Computed values

Crystal, Theory, Remark, Binding energy of the free neutral atom to the sheet (positive if bound) [eV]
an adatom of Al on free-standing monolayer antimonene (buckled honeycomb), HSE06, depends on the cell's size; not checked against measurements, 2.23
an adatom of Ga on free-standing monolayer 2H-WSe2, HSE06, not checked against measurements, 0.60
adatom of N on free-standing monolayer ZrNCl (β), HSE06, the same atoms are lower as another defect; not checked against measurements, -0.22